DFT results

formula & symmetry & system & functional & remark & E_surf [J m⁻²] \\
\hline
HfSn₂S₄ (201) surface & C2/m, No. 12 & - & r²SCAN+rVV10 & - & 0.2 \\
Ag2WO4 & Pnnm & (001) surface & r2SCAN & - & 0.3 \\
TlLaSe₂ (0001) surface & R3̄m, No. 166 & another cut & r²SCAN+rVV10 & may be polar & 0.8 \\
Na2InAlSn4 & P21 & (110) surface & r²SCAN+rVV10 & may be polar & 0.7 \\
BaLa₂Hf(BO₃)₄ (011̄) surface & P1̄, No. 2 & - & r2SCAN & - & 0.6 \\
Ba2BiCdO6 & Fm-3m & (110) surface & r2SCAN & - & 0.7 \\
InSnTaO₆ (101̄1) surface & P312, No. 149 & - & r2SCAN & - & 1.3 \\
ordered K₀.₅Li₀.₅LuO₂ (112̄0) surface & R3m, No. 160 & - & r2SCAN & - & 1.3 \\
CdTe₂ (110) surface & Pa3̄, No. 205 & - & r²SCAN+rVV10 & - & 0.5 \\
BPH4 & P212121 & (010) surface & r²SCAN+rVV10 & - & 0.1 \\
Ti3BeB4C & Amm2 & (131) surface & r2SCAN & - & 3.0 \\
PdZn₅ (0001) surface & P6̄2m, No. 189 & - & r2SCAN & - & 1.1 \\
ZnAl₂S₄ (100) surface & Fd3̄m, No. 227 & - & r2SCAN & - & 0.7 \\
Bi₂FeGaO₆ (111) surface & P1, No. 1 & - & r²SCAN+U & may be polar & 0.9 \\
LuYCo₄ (111) surface & F4̄3m, No. 216 & - & r2SCAN & - & 1.6 \\
Mo₁₉S₃₂ (0001) surface & R3m, No. 160 & - & r²SCAN+rVV10 & - & 0.2 \\
YAu₈Sc₇S₁₆ (112̄0) surface & R3̄m, No. 166 & - & r2SCAN & - & 0.6 \\
TlNbI3Br2Cl & Cc & (001) surface & r²SCAN+rVV10 & - & 0.2 \\
Nd4TaN5 & C2/m & (101) surface & r2SCAN & - & 1.0 \\
SrIn₂SnO₆ (101̄4) surface & R3, No. 146 & - & r2SCAN & - & 1.3 \\
Ag2PdO3 & P63cm & (10-10) surface & r2SCAN & - & 0.8 \\
Ho₆ReO₁₂ (0001) surface & R3̄, No. 148 & - & r2SCAN & - & 0.9 \\
AgTaO₃ (101̄1) surface & R3̄c, No. 167 & - & r2SCAN & may be polar & 1.4 \\
Hf2Ge3 & Pmmn & (112) surface & r²SCAN+rVV10 & - & 1.4 \\
Ba₄AgHgGeAs (101) surface & P4/mmm, No. 123 & - & r²SCAN+rVV10 & - & 0.6 \\
LiHg2 & P6222 & (0001) surface & r2SCAN & - & 0.3 \\
BaPd₂Ge₂ (001) surface & I4/mmm, No. 139 & - & PBEsol & - & 0.8 \\
Sc₃Os₃Ge₂B (001) surface & Pnma, No. 62 & - & r2SCAN & - & 1.9 \\
TaMo₃ (102) surface & P4/mmm, No. 123 & - & r2SCAN & - & 3.0 \\
TaPtGa (210) surface & F4̄3m, No. 216 & - & r2SCAN & - & 2.4 \\
Mn₅Pt₇ (010) surface & Pmmm, No. 47 & - & r2SCAN & - & 2.0 \\
CaLaRu (210) surface & P4/mmm, No. 123 & - & r2SCAN & perhaps lowered by a distortion & 0.5 \\